Calculations on Np₂Rb₂Cs₄O₉ in R3̄m with r2SCAN meta-GGA yield a mass per unit volume of 6.00 g/cm3 and a crystal binding energy relative to isolated atoms of 4.61 eV per atom.
Calculations on Pt₂Y₃Si in Pnma with r2SCAN meta-GGA yield a mass per unit volume of 8.49 g/cm3, an energy relative to competing phases of 32 meV atom⁻¹, a crystal binding energy relative to isolated atoms of 5.90 eV per atom and an electronic density of states at the Fermi level N(EF) of 0.71 per eV per atom.